DFT-r2SCAN predicts that monoclinic Gd2Zn2O5 in No. 12 has an atomic volume of 13 Å^3/atom. DFT-r2SCAN predicts that tetragonal PdPt2Au in No. 123 has an atomic volume of 16 Å^3/atom. r²SCAN+U+rVV10 gives triclinic MnWO4(SeO3) in No. 2 an atomic volume of 12 Å^3/atom. r²SCAN+rVV10 gives orthorhombic ordered Bi2Te0.5S2.5 in No. 31 an atomic volume of 27 Å^3/atom.